Simulation summary

1. BiMg₃Pd₄ [R3̄m, #166]: DFT (r2SCAN) redness a* less yellowness b* -0.8
2. Hf₂NTi [P6₃/mmc, #194]: DFT (r2SCAN) redness a* less yellowness b* 1.9
3. TiIr3Al2 [P4/mmm]: DFT (r2SCAN) redness a* less yellowness b* -0.2
4. AlFe₃Tb₂ [R3̄m, #166]: DFT (r2SCAN) redness a* less yellowness b* -1.4
5. Li₂Si₂SrZn₂ [R3̄m, #166]: DFT (r2SCAN) redness a* less yellowness b* 0.8
6. A15 SbTa₃: DFT (r2SCAN) redness a* less yellowness b* 5.1
7. Pu2ZnGa3 [P6/mmm]: DFT (r2SCAN) redness a* less yellowness b* 2.8
8. Bi₄La₂Zn [P4̄m2, #115]: DFT (r2SCAN) redness a* less yellowness b* 3.5
9. BiLa₃O₂ [I4/mmm, #139]: DFT (r2SCAN) redness a* less yellowness b* 11.3
10. Zr3Bi2Sb [Cmcm]: r2SCAN+rVV10 redness a* less yellowness b* -3.2
11. CdSeSn [Cmme, #67]: r2SCAN+rVV10 redness a* less yellowness b* -0.3
12. monoclinic Cr3Se4 [C2/m]: DFT (r2SCAN) redness a* less yellowness b* 5.4